DFT results

- alpha-quartz SiO2, Se_O, charge +1, spin 1/2, about C1 symmetry, nucleus: O with 2 Si at 1.62 Å, 3.12 Å from the atom with the most spin: DD-PBE0 on HSE06 geometries ¹⁷O isotropic hyperfine coupling constant -12.8 MHz, b(¹⁷O) in A∥ = a + 2b -3.30 MHz, quadrupolar coupling constant χ of oxygen-17 -5.49 MHz, Voronoi spin population of the atom 0.025 electrons
- α-Al2O3 (R-3c), Sb on Al's site, charge -1, spin 1/2, about C3 symmetry, nucleus: O with 4 Al at 1.88 to 2.00 Å, 2.93 Å from the atom with the most spin, mean of 3 alike: r2SCAN on HSE06 geometries (remark: in a test radical the isotropic part was over 25% off the all-electron value) ¹⁷O isotropic hyperfine coupling constant -45.3 MHz, b(¹⁷O) in A∥ = a + 2b -5.22 MHz
- HfO2 (Pca21), vacancy of O next to a vacancy of O, charge -1, spin 1/2, on the O site with 4 Hf at a mean 2.18 Å and the O site with 4 Hf at a mean 2.18 Å, about C1 symmetry, nucleus: O with 3 Hf at 2.02 to 2.16 Å, 3.59 Å from the atom with the most spin: DD-PBE0 on HSE06 geometries (remark: this charge is never the stable one; the electron may be partly the host's own) ¹⁷O isotropic hyperfine coupling constant -12.2 MHz, b(¹⁷O) in A∥ = a + 2b -2.99 MHz, quadrupolar coupling constant χ of oxygen-17 1.87 MHz, Voronoi spin population of the atom 0.042 electrons
- InGaZnO4 (P2/m), F on O's site next to Li on Zn's site, Ga and Zn ordered in rows, charge +1, spin 1/2, on the O site with 3 In and 1 Zn at a mean 2.12 Å, about Cs symmetry, nucleus: O with 2 Ga at 1.91 to 2.09 Å and 2 Zn at 1.98 to 2.02 Å, 2.69 Å from the atom with the most spin, mean of 2 alike: DD-PBE0 on HSE06 geometries ¹⁷O isotropic hyperfine coupling constant -6.05 MHz, b(¹⁷O) in A∥ = a + 2b -7.78 MHz, quadrupolar coupling constant χ of oxygen-17 -2.27 MHz, Voronoi spin population of the atom 0.041 electrons
- monoclinic ZrO2 (P21/c), F on O's site next to a vacancy of O, charge 0, spin 1/2, on the O site with 4 Zr at a mean 2.21 Å and the O site with 3 Zr at a mean 2.09 Å, about C1 symmetry, nucleus: O with 4 Zr at 2.13 to 2.31 Å, 3.95 Å from the atom with the most spin: PBEsol on HSE06 geometries ¹⁷O isotropic hyperfine coupling constant -1.70 MHz, b(¹⁷O) in A∥ = a + 2b -2.91 MHz, quadrupolar coupling constant χ of oxygen-17 -1.25 MHz, Voronoi spin population of the atom 0.040 electrons